DFT results

compound & symmetry & case & functional & remark & result \\
\hline
Ta4NiAl & P4/mcc & - & OFR2 & - & density of states within about 0.4 eV of the Fermi level 0.750 states/eV per atom \\
Al1 Fe2 Zn1 & No. 123 & - & PBEsol+DMFT & - & largest lasting moment of a d shell in the paramagnet 1.669 μB; largest instantaneous moment of a d shell 2.197 μB \\
Y2Rh2Zn & C2/c & (010) surface, 10.6 Å film & DFT-PBEsol & - & work function 3.4 eV \\
Cd2 Hg1 Se1 Te2 & No. 156 & - & PET-OMat-S (machine-learned potential) & - & bulk modulus 36 GPa \\
Nb1 V7 W6 & No. 6 & - & mBEEF & doubtful: it includes the strain energy of another functional's geometry & energy of mixing from V4W3 and Nb4W3 in the R-3m structure 12.27 meV/atom \\
S6 Ta1 W2 & No. 8 & neutral S vacancy defect (site 4 of 6), 27-atom host supercell & r2SCAN+D3(BJ) & - & density of states within about 0.4 eV of the Fermi level 0.340 states/eV per atom \\
C1 Ge3 Si2 & No. 156 & Al atom occupying a Si lattice site (site 1 of 2), 1 of 18 replaced & PET-OMat-S (machine-learned potential) & - & substitution energy 0.6 eV \\
I1 Mg1 O6 Tl1 & No. 149 & - & optPBE-vdW & doubtful & hole mass (harmonic mean over directions) 3.797 m_e \\